DFT results

tetragonal TaNb2W in P4/mmm | r2SCAN | states at Fermi level with spin-orbit coupling 1.08 per eV per atom | cohesive energy with spin-orbit coupling 6.96 eV/atom
monoclinic Ag3Bi2SnTe6 in C2/m | r2SCAN+rVV10 | states at Fermi level with spin-orbit coupling 0.20 per eV per atom
tetragonal TiPd9Te2 in P4/mmm | r2SCAN | states at Fermi level with spin-orbit coupling 0.72 per eV per atom
rhombohedral Y2SnI2 in R-3m | r2SCAN+rVV10 | states at Fermi level with spin-orbit coupling 0.03 per eV per atom
tetragonal Au2Zn2Bi in I4/mmm | r2SCAN | states at Fermi level with spin-orbit coupling 0.40 per eV per atom
tetragonal BaAu4Zn2 in I4/mmm | r2SCAN | states at Fermi level with spin-orbit coupling 0.23 per eV per atom
orthorhombic Pt2PdGa in Fmmm | r2SCAN | states at Fermi level with spin-orbit coupling 0.60 per eV per atom
hexagonal Sc6MoBi2 in P-62m | r2SCAN | states at Fermi level with spin-orbit coupling 0.39 per eV per atom
orthorhombic LaAuIn4 in Cmcm | r2SCAN | states at Fermi level with spin-orbit coupling 0.38 per eV per atom
monoclinic Ag3SnTe2 in C2/m | r2SCAN+rVV10 | states at Fermi level with spin-orbit coupling 0.07 per eV per atom
monoclinic Hf4In5Ga2 in P2/m | r2SCAN | states at Fermi level with spin-orbit coupling 0.35 per eV per atom
rhombohedral Ni3PdPt3 in R-3 | r2SCAN | states at Fermi level with spin-orbit coupling 1.03 per eV per atom
rhombohedral Sc2CrRe3 in R-3m | r2SCAN | states at Fermi level with spin-orbit coupling 0.44 per eV per atom
orthorhombic Th3Pt in Cmcm | r2SCAN | states at Fermi level with spin-orbit coupling 1.02 per eV per atom
cubic ScPtCuSn in F-43m | r2SCAN | states at Fermi level with spin-orbit coupling 0.33 per eV per atom
hexagonal Cu2Au3Zn3 in P-62m | r2SCAN | states at Fermi level with spin-orbit coupling 0.27 per eV per atom
Ti4Pt2O in Fd-3m | r2SCAN | states at Fermi level with spin-orbit coupling 0.81 per eV per atom | cohesive energy with spin-orbit coupling 6.01 eV/atom
orthorhombic BaAu3Al in Immm | r2SCAN | states at Fermi level with spin-orbit coupling 0.38 per eV per atom
monoclinic TlNiCrS3 in P2_1/m | r2SCAN | states at Fermi level with spin-orbit coupling 0.22 per eV per atom
orthorhombic ordered Hf0.25Ti0.75Ru in Pmmm | r2SCAN | states at Fermi level with spin-orbit coupling 0.23 per eV per atom | cohesive energy with spin-orbit coupling 6.37 eV/atom
monoclinic CuPtO4 in P2_1/c | r2SCAN+U | states at Fermi level with spin-orbit coupling 0.20 per eV per atom
orthorhombic NiPt14Sb in Cmmm | r2SCAN | states at Fermi level with spin-orbit coupling 0.88 per eV per atom
Ag2AuGe in F-43m | r2SCAN | states at Fermi level with spin-orbit coupling 0.19 per eV per atom
La2Ir3CuSi4 in P-4m2 | r2SCAN | states at Fermi level with spin-orbit coupling 0.50 per eV per atom | cohesive energy with spin-orbit coupling 5.87 eV/atom
Sc2Ir4GaAl in P4/mmm | r2SCAN | states at Fermi level with spin-orbit coupling 0.08 per eV per atom
tetragonal Zr4PdSn in P4/mcc | r2SCAN | states at Fermi level with spin-orbit coupling 0.97 per eV per atom
tetragonal Zr5ZnSb9 in P4/n | r2SCAN | states at Fermi level with spin-orbit coupling 0.30 per eV per atom
cubic HfRuRhGa in F-43m | r2SCAN | states at Fermi level with spin-orbit coupling 0.08 per eV per atom
monoclinic Sc2HfTi3N6 in C2/m | r2SCAN | states at Fermi level with spin-orbit coupling 0.35 per eV per atom | cohesive energy with spin-orbit coupling 6.75 eV/atom
trigonal AgPdIrO6 in P-31c | r2SCAN | states at Fermi level with spin-orbit coupling 0.28 per eV per atom
PaPtCu in P63/mmc | r2SCAN | states at Fermi level with spin-orbit coupling 0.63 per eV per atom
tetragonal Zr2AuGe2 in P4/mbm | r2SCAN | states at Fermi level with spin-orbit coupling 0.34 per eV per atom